{"compound": "Ga1 N1", "system": "W at the Ga position (WGa), charge +2, spin 1/2, about Cs symmetry, nucleus: Ga with 4 N at 1.92 to 2.03 Å, 3.27 Å from the atom with the most spin, mean of 2 alike", "method": "PBEsol on HSE06 geometries", "⁶⁹Ga nuclear quadrupole coupling eQV_zz/h [MHz]": 28.1, "Voronoi spin population of the atom [electrons]": 0.008}
{"compound": "monoclinic Ga2O3", "system": "complex formed by Li at the Ga position and Sn at the Ga position (LiGa–SnGa), charge +1, spin 1, on the Ga site with 4 O at a mean 1.84 Å and the Ga site with 6 O at a mean 2.00 Å, about Cs symmetry, nucleus: Ga with 6 O at 1.93 to 2.07 Å, 2.01 Å from the atom with the most spin, mean of 2 alike", "method": "r2SCAN on HSE06 geometries", "⁶⁹Ga nuclear quadrupole coupling eQV_zz/h [MHz]": 10.6, "Voronoi spin population of the atom [electrons]": -0.007}